{"formula": "gas-phase dissociative ionization e⁻ + SiH3(iPr) → SiH3 + iPr⁺ + 2 e⁻", "xc": "CCSD(T)//ωB97X-D3(BJ)", "remark": "not checked against measurements", "thermodynamic threshold (T = 0 K) [eV]": 10.85}
{"formula": "gas-phase dissociative ionization e⁻ + Ti(CF3)(OMe)3 → Ti(OMe)3 + CF3⁺ + 2 e⁻", "xc": "PBE0-D3(BJ)//ωB97X-D3(BJ)", "remark": "not checked against measurements", "thermodynamic threshold (T = 0 K) [eV]": 11.55}
{"formula": "the gas-phase dissociative electron attachment e⁻ + CF2=C=CF2 → C3F3⁻ + F", "case": "parent molecule: tetrafluoroallene", "xc": "ωB97M-V//ωB97X-D3(BJ)", "remark": "not checked against measurements", "thermodynamic threshold (T = 0 K) [eV]": 2.99}
{"formula": "gas-phase dissociative electron attachment e⁻ + MgMe(NH2) → Mg(NH2)⁻ + CH3", "xc": "B2GP-PLYP-D3(BJ)//ωB97X-D3(BJ)", "remark": "not checked against measurements", "thermodynamic threshold (T = 0 K) [eV]": 1.70}
{"formula": "gas-phase reaction e + C₃F₆ → CF₃CFCF + F⁺ + 2e", "case": "parent molecule: hexafluoropropene", "xc": "PBE0-D3(BJ)//ωB97X-D3(BJ)", "thermodynamic threshold (T = 0 K) [eV]": 22.76}
{"formula": "gas-phase dissociative ionization e⁻ + Si(OMe)3(OiPr) → Si(OMe)3 + OiPr⁺ (rearranged) + 2 e⁻", "xc": "ωB97M-V//ωB97X-D3(BJ)", "remark": "not checked against measurements", "thermodynamic threshold (T = 0 K) [eV]": 11.03}
{"formula": "dissociative electron ionisation of an isolated AlBrI₂ molecule into AlI₂⁺, atomic bromine and 2 outgoing electrons", "xc": "B2GP-PLYP-D3(BJ)//ωB97X-D3(BJ)", "remark": "not checked against measurements", "thermodynamic threshold (T = 0 K) [eV]": 11.19}
{"formula": "gas-phase dissociative electron attachment e⁻ + SiMe2I2 → SiMeI2⁻ + CH3", "xc": "B2GP-PLYP-D3(BJ)//ωB97X-D3(BJ)", "remark": "not checked against measurements", "thermodynamic threshold (T = 0 K) [eV]": 1.16}
{"formula": "gas-phase dissociative ionization e⁻ + Ru(allyl)Br(CO) → Ru(allyl)Br⁺ + CO + 2 e⁻", "xc": "r2SCAN-D4//ωB97X-D3(BJ)", "remark": "not checked against measurements; a ground state's spin is unsure", "thermodynamic threshold (T = 0 K) [eV]": 10.06}
{"formula": "gas-phase ion-pair formation e⁻ + SnMe(OMe)2 → Sn(OMe)2⁺ (rearranged) + CH3⁻ + e⁻", "xc": "ωB97M-V//ωB97X-D3(BJ)", "remark": "not checked against measurements", "thermodynamic threshold (T = 0 K) [eV]": 9.08}
{"formula": "gas-phase ion-pair formation e⁻ + Y(EtCp)2 → Y(EtCp)⁺ (rearranged) + EtCp⁻ + e⁻", "xc": "r2SCAN-D4//ωB97X-D3(BJ)", "remark": "not checked against measurements", "thermodynamic threshold (T = 0 K) [eV]": 7.51}
{"formula": "the gas-phase dissociative electron attachment e⁻ + SnMe3(NHtBu) → SnMe3⁻ + NHtBu", "xc": "ωB97M-V//ωB97X-D3(BJ)", "remark": "not checked against measurements", "thermodynamic threshold (T = 0 K) [eV]": 1.52}
{"formula": "dissociative electron ionisation of an isolated AlOCl molecule into AlCl⁺, atomic oxygen and 2 outgoing electrons", "xc": "r2SCAN-D4//ωB97X-D3(BJ)", "remark": "not checked against measurements", "thermodynamic threshold (T = 0 K) [eV]": 13.52}
{"formula": "gas-phase dissociative ionization e⁻ + MgHEt → MgEt + H⁺ + 2 e⁻", "xc": "CCSD(T)//ωB97X-D3(BJ)", "remark": "not checked against measurements", "thermodynamic threshold (T = 0 K) [eV]": 16.55}
{"formula": "electron-induced heterolysis WF(NH₂) → WF⁺ + NH₂⁻ in the gas phase", "xc": "PBE0-D3(BJ)//ωB97X-D3(BJ)", "remark": "not checked against measurements; a ground state's spin is unsure", "thermodynamic threshold (T = 0 K) [eV]": 11.72}
{"formula": "gas-phase ion-pair formation e⁻ + SiMe2(SMe) → SiMe(SMe)⁺ + CH3⁻ + e⁻", "xc": "ωB97M-V//ωB97X-D3(BJ)", "remark": "not checked against measurements", "thermodynamic threshold (T = 0 K) [eV]": 9.98}
{"formula": "gas-phase dissociative ionization e⁻ + Ru(EtCp)Me(CO) → Ru(EtCp)(CO)⁺ + CH3 + 2 e⁻", "xc": "PBE0-D3(BJ)//ωB97X-D3(BJ)", "remark": "not checked against measurements", "thermodynamic threshold (T = 0 K) [eV]": 8.75}
{"formula": "gas-phase dissociative electron attachment e⁻ + nPrCOOH → CH3CH2CH2CO⁻ + OH", "case": "parent molecule: butyric acid", "xc": "PBE0-D3(BJ)//ωB97X-D3(BJ)", "remark": "not checked against measurements", "thermodynamic threshold (T = 0 K) [eV]": 4.33}
{"formula": "dissociation of an isolated GaF(OH)₂ molecule into Ga(OH)₂ and F⁻ upon capture of a free electron", "xc": "ωB97M-V//ωB97X-D3(BJ)", "remark": "not checked against measurements", "thermodynamic threshold (T = 0 K) [eV]": 1.97}
{"formula": "dissociative electron ionisation of an isolated TeHF molecule into TeF⁺, atomic hydrogen and 2 outgoing electrons", "xc": "ωB97M-V//ωB97X-D3(BJ)", "remark": "not checked against measurements", "thermodynamic threshold (T = 0 K) [eV]": 11.78}
{"formula": "gas-phase dissociative ionization e⁻ + SiH(OEt) → SiH + OEt⁺ (rearranged) + 2 e⁻", "xc": "CCSD(T)//ωB97X-D3(BJ)", "remark": "not checked against measurements", "thermodynamic threshold (T = 0 K) [eV]": 11.00}
{"formula": "dissociative electron attachment to gas-phase SnCl₃(OSiH₃) forming SiH₃O⁻ and SnCl₃", "xc": "PBE0-D3(BJ)//ωB97X-D3(BJ)", "remark": "not checked against measurements", "thermodynamic threshold (T = 0 K) [eV]": 0.54}
{"formula": "gas-phase reaction e + MoBr(CO)₂ → Mo(CO)₂ + Br⁺ + 2e", "xc": "r2SCAN-D4//ωB97X-D3(BJ)", "remark": "not checked against measurements; a ground state's spin is unsure", "thermodynamic threshold (T = 0 K) [eV]": 15.56}
{"formula": "dissociative electron ionisation of an isolated VO(OH)₃ molecule into V(OH)₃⁺, atomic oxygen and 2 outgoing electrons", "xc": "CCSD(T)//ωB97X-D3(BJ)", "remark": "not checked against measurements; some of this molecule's thresholds have a large triples correction", "thermodynamic threshold (T = 0 K) [eV]": 14.01}